We ran HSE06+D3(BJ) on rhombohedral CdSnS<sub>3</sub> (R-3) and found that its computed smallest direct gap is 1.923 eV and its hole eff. mass (directional harmonic avg.) is 0.731 m_0.